Co ad-cluster of 5 atoms on Al(111), adsorbed without reacting with the surface by r2SCAN+rVV10 (remark: this method missed its lab check; rests on an intact structure that is metastable against reacting with the surface) -> energy of the heaped or upright form less the flat-lying form 0.54 eV
gaseous Te(CF3)Cl, name: chloro(trifluoromethyl)tellurium by CCSD(T)//ωB97X-D3(BJ) (remark: not checked against measurements) -> vertical ionization energy 9.26 eV, adiabatic ionization energy 9.12 eV, vertical electron affinity 0.92 eV, adiabatic electron affinity 1.99 eV, anion vertical detachment energy 3.54 eV
rock salt ZnO with uncompensated vacancies on 4.17% of the O sites, stress-free, Zn48O46 cell by DFT-r2SCAN (remark: not checked against measurements) -> lattice constant a 4.262 Å
vapor-phase elimination of atomic H from SbHF to give SbF by CCSD(T)//ωB97X-D3(BJ) (remark: not checked against measurements) -> bond dissociation energy at 0 K 2.52 eV